First-principles data

Within ωB97M-V//r²SCAN+rVV10 with a CCSD(T) cluster correction, the etch step (*O)Si(CH3)3 + HCl(g) → (*O)SiCl(CH3)2 + CH4(g) (HCl replacing CH3) on α-cristobalite SiO2(101) with surface densities of 2.4 × 10^14 cm⁻² OSiMe3 and 2.4 × 10^14 cm⁻² OH (A = 1.63 nm² per surface cell) (remark: r2SCAN+rVV10 missed its lab check on barriers) is found to have an activation energy Ea, referenced to the adsorbed state of 2.01 eV, an energy of the TS referenced to the separated reactants of 1.55 eV, an activation energy of the reverse reaction, measured from the adsorbed products of 2.99 eV and a maximum energy climb along the path through desorption, from any state to a later one of 2.01 eV. The reaction AsCl3(g) → AsCl2* + Cl* (dissociative adsorption) at the two atoms of one dimer (bare Si and bare Si) on otherwise H-covered Si(001)-2×1 (2.36 nm² cell) was studied in r²SCAN+rVV10 (remark: this method missed its lab check on barriers; no saddle was found), where its ΔE‡ (from the start of the path) equals 0.00 eV.